Computed values

HSE06 run on In3N2P [Cmc21, orthorhombic] finished: volumetric mass density = 6.109 g/cm^3, average nearest-neighbor distance ⟨d_NN⟩ = 2.232 Å, cell parameter a = 11.24 Å, b = 6.454 Å, unit cell dimension c = 6.048 Å, average first-shell bond length around the In site = 2.175 Å
PBEsol run on CSi2 [P3m1, trigonal] finished: volumetric mass density = 2.956 g/cm^3, average nearest-neighbor distance ⟨d_NN⟩ = 1.970 Å, cell parameter a = 3.076 Å, unit cell dimension c = 18.70 Å, average C-site bond length (4 nearest neighbors) = 1.855 Å
r²SCAN run on TiGe2 [Pnma, orthorhombic] finished: volumetric mass density = 6.523 g/cm^3, average nearest-neighbor distance ⟨d_NN⟩ = 2.593 Å, cell parameter a = 6.077 Å, b = 3.633 Å, unit cell dimension c = 8.908 Å, average Ti-site bond length (9 nearest neighbors) = 2.734 Å; vs expt.: TiGe2 (TiSi2 type, Fddd): density 6.69 g/cm³ (X-ray)
r²SCAN run on CrO [P42/mmc] (remark: not the ground state) finished: volumetric mass density = 4.831 g/cm^3, average nearest-neighbor distance ⟨d_NN⟩ = 1.989 Å, cell parameter a = 2.973 Å, unit cell dimension c = 5.289 Å, average Cr-site bond length (4 nearest neighbors) = 1.989 Å
r²SCAN run on ZrAgGe2 [P4/nmm, tetragonal] finished: volumetric mass density = 7.921 g/cm^3, average nearest-neighbor distance ⟨d_NN⟩ = 2.760 Å, cell parameter a = 3.863 Å, unit cell dimension c = 9.673 Å, average Ag-site bond length (8 nearest neighbors) = 2.743 Å
PBEsol run on Sc3Au2Zn [P4/mmm, tetragonal] finished: volumetric mass density = 8.854 g/cm^3, average nearest-neighbor distance ⟨d_NN⟩ = 2.880 Å, cell parameter a = 3.349 Å, unit cell dimension c = 9.933 Å, average Zn-site bond length (14 nearest neighbors) = 3.059 Å
r2SCAN+D3(BJ) run on VW3S3Se5 [P3m1, trigonal] finished: volumetric mass density = 7.795 g/cm^3, average nearest-neighbor distance ⟨d_NN⟩ = 2.469 Å, cell parameter a = 3.256 Å, unit cell dimension c = 25.36 Å, average V-site bond length (6 nearest neighbors) = 2.378 Å
r2SCAN+D3(BJ) run on HfNbS4 [P2/m, monoclinic] finished: volumetric mass density = 5.349 g/cm^3, average nearest-neighbor distance ⟨d_NN⟩ = 2.491 Å, cell parameter a = 5.868 Å, b = 3.481 Å, unit cell dimension c = 6.074 Å, angle β between the conventional lattice vectors a and c = 90.35 degrees
r²SCAN run on Ba5Sr3Ca2Zn2 [I4mm], I4mm order with 47% unlike pairs finished: volumetric mass density = 3.308 g/cm^3, average nearest-neighbor distance ⟨d_NN⟩ = 3.821 Å, cell parameter a = 5.913 Å, unit cell dimension c = 33.32 Å
rev-vdW-DF2 run on H2CdF4 [C2/m] finished: volumetric mass density = 4.153 g/cm^3, average nearest-neighbor distance ⟨d_NN⟩ = 1.320 Å, cell parameter a = 10.28 Å, b = 3.956 Å, unit cell dimension c = 3.954 Å, angle β between the conventional lattice vectors a and c = 108.7 degrees
r²SCAN run on Ta3RhFe2Al3 [P-62m, hexagonal] finished: volumetric mass density = 10.62 g/cm^3, average nearest-neighbor distance ⟨d_NN⟩ = 2.550 Å, cell parameter a = 7.035 Å, unit cell dimension c = 3.058 Å, average Ta-site bond length (11 nearest neighbors) = 2.777 Å
PBEsol run on P3Te2S2 [C2/m, monoclinic] finished: volumetric mass density = 4.409 g/cm^3, average nearest-neighbor distance ⟨d_NN⟩ = 2.356 Å, cell parameter a = 14.00 Å, b = 3.777 Å, unit cell dimension c = 6.061 Å, angle β between the conventional lattice vectors a and c = 104.4 degrees
r²SCAN run on KAlTe2 [I4/mcm, tetragonal] finished: volumetric mass density = 4.071 g/cm^3, average nearest-neighbor distance ⟨d_NN⟩ = 2.859 Å, cell parameter a = 8.673 Å, unit cell dimension c = 6.968 Å, minimum nearest-neighbour distance for Al = 2.651 Å
r²SCAN run on CaY2Au2AgIn3 [Ima2, orthorhombic] finished: volumetric mass density = 8.498 g/cm^3, average nearest-neighbor distance ⟨d_NN⟩ = 2.932 Å, cell parameter a = 7.809 Å, b = 13.56 Å, unit cell dimension c = 7.852 Å
PBEsol run on ScPd2Ni [P4/mmm, tetragonal], ferromagnetic (110) planes stacked antiferromagnetically finished: volumetric mass density = 9.159 g/cm^3, average nearest-neighbor distance ⟨d_NN⟩ = 2.712 Å
r²SCAN run on CoNb6 [I4/mmm, tetragonal] finished: volumetric mass density = 8.688 g/cm^3, average nearest-neighbor distance ⟨d_NN⟩ = 2.770 Å, cell parameter a = 3.249 Å, unit cell dimension c = 22.32 Å, average Co-site bond length (8 nearest neighbors) = 2.714 Å
HSE06 run on VMoBr6 [R-3, rhombohedral] finished: volumetric mass density = 4.895 g/cm^3, average nearest-neighbor distance ⟨d_NN⟩ = 2.563 Å, cell parameter a = 6.491 Å, unit cell dimension c = 17.46 Å, average Br-site bond length (2 nearest neighbors) = 2.581 Å
r²SCAN run on AgCu4S4 [P-3m1] finished: volumetric mass density = 5.377 g/cm^3, average nearest-neighbor distance ⟨d_NN⟩ = 2.273 Å, cell parameter a = 3.805 Å, unit cell dimension c = 12.07 Å, average Ag-site bond length (12 nearest neighbors) = 2.899 Å
r²SCAN run on Ag4In3Sn3 [P3m1, trigonal] finished: volumetric mass density = 7.866 g/cm^3, average nearest-neighbor distance ⟨d_NN⟩ = 2.826 Å, cell parameter a = 4.513 Å, average Ag-site bond length (8 nearest neighbors) = 2.878 Å
PBEsol run on Sc6MnGeN [F-43m] finished: volumetric mass density = 4.157 g/cm^3, average nearest-neighbor distance ⟨d_NN⟩ = 2.351 Å, cell parameter a = 8.695 Å, average Mn-site bond length (12 nearest neighbors) = 3.074 Å
r²SCAN run on CaRhAs [P213, cubic] finished: volumetric mass density = 5.608 g/cm^3, average nearest-neighbor distance ⟨d_NN⟩ = 2.592 Å, cell parameter a = 6.367 Å, average Ca-site bond length (8 nearest neighbors) = 3.195 Å
PBEsol run on Li2In2Te3S [C2, monoclinic] finished: volumetric mass density = 4.624 g/cm^3, average nearest-neighbor distance ⟨d_NN⟩ = 2.557 Å, cell parameter a = 13.50 Å, b = 6.325 Å, unit cell dimension c = 6.144 Å, angle β between the conventional lattice vectors a and c = 115.7 degrees
r²SCAN run on HfTi2PdNi3P4 [Pm, monoclinic] finished: volumetric mass density = 7.258 g/cm^3, average nearest-neighbor distance ⟨d_NN⟩ = 2.339 Å, cell parameter a = 6.153 Å, b = 3.622 Å, unit cell dimension c = 6.986 Å, angle β between the conventional lattice vectors a and c = 90.14 degrees
PBEsol run on Hf2ScN [P63/mmc] finished: volumetric mass density = 10.06 g/cm^3, average nearest-neighbor distance ⟨d_NN⟩ = 2.476 Å, cell parameter a = 3.194 Å, unit cell dimension c = 15.54 Å, average Hf-site bond length (3 nearest neighbors) = 2.236 Å